Calculated properties

Within SevenNet-l3i5+D3(BJ) (machine-learned potential), ZnHg5S6 (Pm) is found to have a heat of formation of -0.31 eV per atom.
Within revPBE, Pt2NCl (P-4m2, #115) (remark: doubtful: it includes the strain energy of another functional's geometry) is found to have a heat of formation of 0.49 eV per atom.
Within DFT (PBE), YAlN2 (Pmmn, #59) (remark: doubtful: it includes the strain energy of another functional's geometry) is found to have a heat of formation of -1.24 eV per atom.
Within DFT (r2SCAN), ordered InP0.4As0.6 (Imm2, #44) is found to have a heat of formation of -0.38 eV per atom.
Within PBE+D2, ScAlO3 (R3) (R3 order with 50% unlike pairs) (remark: doubtful: it includes the strain energy of another functional's geometry) is found to have a heat of formation of -3.27 eV per atom.
A nanosheet of TaWS4 was studied in DFT (PBE), where its heat of formation equals -0.99 eV per atom.
Within DFT (r2SCAN), CoCu (P63/mmc, #194) is found to have a heat of formation of 0.11 eV per atom.
Within rev-vdW-DF2, ReSeTe (P-6m2, #187) is found to have a heat of formation of 0.09 eV per atom.
α-cristobalite silicon(IV) oxide (P41212, #92) was studied in WC, where its heat of formation equals -2.77 eV per atom. When it is measured, the formation enthalpy is -909.5 kJ/mol (α-cristobalite, 298 K).
ordered Ba0.5Sr0.5Ti0.5Zr0.5O3 (Pmmm, #47) was studied in DFT (r2SCAN), where its heat of formation equals -3.49 eV per atom.
CSi9 (R3m, #160) was studied in DFT (PBEsol), where its heat of formation equals 0.19 eV per atom.
Within MACE-MPA-0+D3(BJ) (machine-learned potential), InScAl2S6 (Cm, #8) is found to have a heat of formation of -1.21 eV per atom.
PNbS4 (Cm, #8) was studied in PBE+D3(BJ), where its heat of formation equals -0.61 eV per atom.
MgY4ScIr2 (R-3m, #166) was studied in optB88-vdW (remark: doubtful: it includes the strain energy of another functional's geometry), where its heat of formation equals -0.42 eV per atom.
Within rVV10, TlSbSeTe (Pmm2, #25) is found to have a heat of formation of -0.14 eV per atom.
Within PW91, Sn6Ge5Si (Cm, #8) is found to have a heat of formation of 0.06 eV per atom.
Within PET-OMat-S (machine-learned potential), Li2AgSn (F-43m) is found to have a heat of formation of -0.39 eV per atom.
Mg3GeO4 (Cm) was studied in rev-vdW-DF2, where its heat of formation equals -2.21 eV per atom.
Gd2PtAl12 (P4/nbm, #125) was studied in PBE+U, where its heat of formation equals -0.37 eV per atom.
ordered HfSn0.5Si0.5O4 (I-4m2, #119) was studied in DFT (r2SCAN), where its heat of formation equals -2.97 eV per atom.
In6GaSbAs6 (R3m) was studied in DFT (PBEsol), where its heat of formation equals -0.19 eV per atom.
Within DFT (PBE), LiPSe2 (Cc, #9) (remark: doubtful: it includes the strain energy of another functional's geometry) is found to have a heat of formation of -0.51 eV per atom.
Hf2ZrMoN4 (P-6m2, #187) (P-6m2 site ordering, fraction of unlike pairs = 0%) was studied in DFT (LDA) (remark: doubtful: it includes the strain energy of another functional's geometry), where its heat of formation equals -1.51 eV per atom.
Within DFT (PBEsol), CdIn2GeO6 (P-6m2, #187) is found to have a heat of formation of -1.37 eV per atom.